Computed values

[hybrid DFT (HSE06)] wurtzite ZnO in P6_3mc, #186, N atom occupying an O lattice site next to a N atom occupying an O lattice site, charge -1, spin 1/2, about Cs symmetry, nucleus: Zn with 1 N at 1.96 Å and 3 O at 1.98 to 2.00 Å, 1.96 Å from the atom with the most spin (remark: the isotropic part lacks core polarization): ⁶⁷Zn A-tensor principal value closest to zero = 12.9 MHz, principal component of A(⁶⁷Zn) with the second-largest absolute value = 13.1 MHz, ⁶⁷Zn principal hyperfine coupling constant (largest in magnitude) = 27.3 MHz
[r2SCAN+rVV10 with HSE06 band edges] 2H-MoS2, Li atom occupying a Mo lattice site (remark: a charge may not be stable; a lower state may be missing; an unsure finite-size correction): (2−/3−) defect level above the top of the valence band = 1.44 eV, (2−/3−) defect level below the bottom of the conduction band = 0.03 eV
[HSE06 on r2SCAN+rVV10 geometries] antipolar orthorhombic (Pbca) Hf0.5Zr0.5O2 with Ca on 6.25% of the cation sites and W on 6.25% of the cation sites, stress-free, one quasi-random Hf14Zr14Ca2W2O64 cell (remark: not checked against measurements): ΔE_HOMO relative to the polar Pca2_1 phase, aligned at the anions = -0.04 eV, conduction band edge relative to that of the polar Pca21 phase, with levels aligned at the anions = -0.09 eV
[HSE06 on r2SCAN geometries] amorphous In-Ga-Zn-O (In:Ga:Zn = 1:1:2), O atom (bonded to 1 In, 1 Ga and 2 Zn at 1.82 to 2.27 Å), defect-free, melt-quenched sample 4 (remark: such values missed their lab check; a learned potential made the glass): ¹⁷O quadrupole coupling C_Q (eQV_zz/h) = 3.29 MHz